{"formula": "bulk ScF3", "sg": "Pm-3m", "case": "etch reaction ScF3(s) + 2 NH3(g) → ScF(NH2)2(g) + 2 HF(g)", "xc": "RPBE//r2SCAN+rVV10", "remark": "only r2SCAN+rVV10 has a lab check's verdict", "ΔE_rxn per atom removed (overall reaction) [eV]": 5.12}
{"formula": "diamond cubic silicon", "case": "Zn_Si–Sb_Si center, in its lowest form at each charge", "xc": "hybrid DFT (HSE06)", "ε(0/-1) − E_VBM at ΔV/V = -1.5% (hydrostatic) [eV]": 0.306, "ε(0/-1) − E_VBM at ΔV/V = +1.5% (hydrostatic) [eV]": 0.319, "(0/-1) transition level above the valence band maximum under -2% biaxial (001) in-plane strain, for the lowest-energy orientation [eV]": 0.287, "(0/-1) transition level above the valence band maximum under +2% biaxial (001) in-plane strain, for the lowest-energy orientation [eV]": 0.217, "CTL (0/-1) from the valence band edge at -1% strain, [110] uniaxial loading, most favourable orientation [eV]": 0.283, "CTL (0/-1) from the valence band edge at +1% strain, [110] uniaxial loading, most favourable orientation [eV]": 0.303}
{"formula": "the reaction TiO(CH3CH(CH3)O)* → TiO* + CH3CH(CH3)O* on N/Ti-terminated TiN(100)", "xc": "harmonic transition-state theory on rev-vdW-DF2", "remark": "this method missed its lab check on barriers", "log10 of the forward rate constant in s⁻¹ at 200 °C": -6.8, "log10 of the forward rate constant in s⁻¹ at 300 °C": -3.4, "log10 of the forward rate constant in s⁻¹ at 400 °C": -1.0, "log10 of the reverse rate constant in s⁻¹ at 300 °C, per site at unit coverages": 8.7}
{"formula": "second transition state in the aqueous cleavage of the Si-C bond of SiF3-CH2Cl (a cluster model of a low-k film, as made or after a plasma) by OH⁻", "case": "3 further explicit waters, etchant at 1 mol/L, associative path; at this point: Si-O forms", "xc": "ωB97M-V/SMD//B3LYP-D4", "Wiberg index of the scissile Si–C bond to the leaving group": 0.68, "IAO charge on the central Si atom [e]": 1.88, "IAO charge on the leaving C [e]": -0.69, "WBI of the forming Si–O bond": 0.16}